DFT results

formula & symmetry & case & theory & result \\
\hline
wurtzite aluminum nitride & P6$_3$mc & Si–Y defect pair ($\mathrm{Si_{Al}}$–$\mathrm{Y_{Al}}$), charge 0, spin 1/2, about C1 symmetry, nucleus: Al with 4 N at 1.86 to 1.96 Å, 2.97 Å from the atom with the most spin & HSE06 & ²⁷Al C$_Q$ 3.86 MHz; EFG asymmetry parameter η 0.82; integrated spin magnetization in the atom's Voronoi volume 0.111 electrons; s-projected spin magnetization within the atom's PAW sphere 0.001 electrons; p-projected spin magnetization within the atom's PAW sphere 0.012 electrons; integrated d spin density inside the atomic PAW sphere 0.012 electrons \\
α-aluminum oxide & R-3c & Mo at the Al position ($\mathrm{Mo_{Al}}$), charge +1, spin 1, about C1 symmetry, nucleus: Al with 6 O at 1.85 to 1.97 Å, 3.28 Å from the atom with the most spin & PBEsol on HSE06 geometries & ²⁷Al C$_Q$ 1.70 MHz; integrated spin magnetization in the atom's Voronoi volume 0.007 electrons \\